Simulation summary

1. Ti(HN(CH3)2)(NH2)Cp adsorbed on N/Ti-terminated TiN(100): rev-vdW-DF2 net QTAIM charge on the adsorbate 0.26 e, adsorbate-induced work function change, one adsorbate per 1.34 nm² -0.50 eV, wavenumber of the stiffest harmonic adsorbate mode 3441 1/cm
2. 3-hexyne adsorbed on Ru(0001), with a quarter layer of O in hcp hollows (2×2), coverage 0.99 per nm², intact: r²SCAN+rVV10 net atoms-in-molecules (Bader) charge on the adsorbate -0.30 e, adsorption-induced work function change -1.13 eV
3. surface-bound CH₃CH₂CH on silicon-terminated tetragonal MoSi₂(112): rev-vdW-DF2 net QTAIM charge on the adsorbate -1.15 e, adsorbate-induced work function change, one adsorbate per 1.24 nm² -0.26 eV, wavenumber of the stiffest harmonic adsorbate mode 3006 1/cm
4. SiH(NMe2)3 adsorbed on bare Si0.5Ge0.5(100), with buckled dimers (p(2×2)), coverage 0.82 per nm², intact: r²SCAN+rVV10 (remark: one random arrangement of the alloy) net atoms-in-molecules (Bader) charge on the adsorbate -0.10 e, change in vacuum level on adsorption -1.40 eV
5. HCOO adsorbed on Rh(111) precovered with 9.9 CO per nm², 1.01 nm² cell: rev-vdW-DF2 net QTAIM charge on the adsorbate -0.44 e, work function change upon adsorption, ΔΦ -0.44 eV, wavenumber of the stiffest harmonic adsorbate mode 2991 1/cm
6. CH3N adsorbed on Si-terminated CoSi2(111): rev-vdW-DF2 net QTAIM charge on the adsorbate -1.02 e, adsorbate-induced work function change, one adsorbate per 1.12 nm² -0.43 eV, wavenumber of the stiffest harmonic adsorbate mode 2975 1/cm
7. HBr on C(100)-(2×1):H with one H per dimer carbon, coverage 0.99 per nm², intact: r²SCAN+rVV10 net atoms-in-molecules (Bader) charge on the adsorbate -0.01 e, change in vacuum level on adsorption 0.35 eV
8. CoH(PF2) adsorbed on Al/Co-terminated CoAl(110): rev-vdW-DF2 (remark: some starts fell apart, so it may be short-lived) net QTAIM charge on the adsorbate -1.19 e, adsorbate-induced work function change, one adsorbate per 0.91 nm² 0.32 eV, wavenumber of the stiffest harmonic adsorbate mode 1338 1/cm
9. SiH3 adsorbed on bare Cu(111), coverage 1.14 per nm², intact: r²SCAN+rVV10 net atoms-in-molecules (Bader) charge on the adsorbate -0.03 e, adsorption-induced work function change -0.16 eV, adsorbate spin magnetic moment from Hirshfeld partitioning (absolute value) 0.00 μB
10. CH₃CH₂CH₂/NiAl(110) with mixed Al/Ni termination: rev-vdW-DF2 net QTAIM charge on the adsorbate -0.63 e, adsorbate-induced work function change, one adsorbate per 0.94 nm² -0.39 eV, wavenumber of the stiffest harmonic adsorbate mode 3002 1/cm
11. Ti(CH3)2 adsorbed on Si-terminated TiSi(210) (axes b < c < a): rev-vdW-DF2 net QTAIM charge on the adsorbate 0.08 e, adsorbate-induced work function change, one adsorbate per 0.97 nm² -0.63 eV, wavenumber of the stiffest harmonic adsorbate mode 2929 1/cm
12. SiCl4 adsorbed on fluorinated hexagonal La2O3(0001), with 15.0 F per nm², coverage 0.83 per nm², intact: r²SCAN+rVV10 (remark: one of several forms of this termination; the surface is metastable, as it has a lower form) net atoms-in-molecules (Bader) charge on the adsorbate 0.05 e, change in vacuum level on adsorption -0.29 eV
13. SiCl₂CH₃ adsorbed on the Mo (110) facet: rev-vdW-DF2 (remark: some starts fell apart, so it may be short-lived) net QTAIM charge on the adsorbate -0.55 e, adsorbate-induced work function change, one adsorbate per 1.12 nm² -0.38 eV, wavenumber of the stiffest harmonic adsorbate mode 3036 1/cm
14. BCl3 adsorbed on amorphous HfO2 with 6.7 OH per nm², coverage 0.84 per nm², intact: r²SCAN+rVV10 (remark: one small patch, and a learned potential made the glass; a bond of the surface opens) net atoms-in-molecules (Bader) charge on the adsorbate 0.01 e, change in vacuum level on adsorption 0.66 eV
15. Ni(acac) adsorbed on Si-terminated NiSi2(111), acac: acetylacetonate: rev-vdW-DF2 net QTAIM charge on the adsorbate -1.78 e, adsorbate-induced work function change, one adsorbate per 1.15 nm² -0.37 eV, wavenumber of the stiffest harmonic adsorbate mode 3067 1/cm
16. ZnMe2 adsorbed on fluorinated α-Al2O3(0001), with 15.3 bridging F per nm², coverage 0.73 per nm², intact: r²SCAN+rVV10 net atoms-in-molecules (Bader) charge on the adsorbate 0.03 e, change in vacuum level on adsorption 0.00 eV
17. WCl₅ on hydroxylated rutile SnO₂(110) (4.7 terminal OH, 4.7 bridging OH per nm²), coverage 0.78 per nm², intact: r²SCAN+rVV10 (remark: the gap nearly closes, so it's sensitive to the cell and method; a bond of the surface opens) net atoms-in-molecules (Bader) charge on the adsorbate -0.16 e, change in vacuum level on adsorption 0.69 eV, adsorbate spin magnetic moment from Hirshfeld partitioning (absolute value) 0.61 μB
18. PH/IrAl(110) with mixed Al/Ir termination: rev-vdW-DF2 net QTAIM charge on the adsorbate -0.29 e, adsorbate-induced work function change, one adsorbate per 1.02 nm² -0.02 eV, wavenumber of the stiffest harmonic adsorbate mode 1854 1/cm
19. BCl₂ adsorbed on the Co (0001) facet: rev-vdW-DF2 net QTAIM charge on the adsorbate -0.40 e, adsorbate-induced work function change, one adsorbate per 0.85 nm² -0.13 eV, wavenumber of the stiffest harmonic adsorbate mode 623 1/cm
20. HF on Si-CH₃-terminated α-cristobalite SiO₂(101) (4.9 Si-CH₃ per nm²), coverage 0.61 per nm², intact: r²SCAN+rVV10 net atoms-in-molecules (Bader) charge on the adsorbate -0.04 e, change in vacuum level on adsorption 0.21 eV
21. MoF₆(ads) on bare monoclinic-phase WO₃(001), coverage 0.92 per nm², intact: r²SCAN+rVV10 net atoms-in-molecules (Bader) charge on the adsorbate 0.00 e, change in vacuum level on adsorption -0.57 eV
22. MoH* on the Mo/N-terminated β-Mo₂N(001) surface: rev-vdW-DF2 net QTAIM charge on the adsorbate -0.24 e, adsorbate-induced work function change, one adsorbate per 1.08 nm² -0.18 eV, wavenumber of the stiffest harmonic adsorbate mode 1467 1/cm
23. Si(100)-(2×1) with one OH and one H on each dimer (OH all on the same side of the row) and adsorbed HfCl₄, coverage 0.85 per nm², intact: r²SCAN+rVV10 net atoms-in-molecules (Bader) charge on the adsorbate -0.06 e, change in vacuum level on adsorption 1.23 eV
24. adsorbed W(CO)₆ on an unsupported MoS₂ monolayer, coverage 0.72 per nm², intact: r²SCAN+rVV10 net atoms-in-molecules (Bader) charge on the adsorbate -0.02 e, change in vacuum level on adsorption -0.03 eV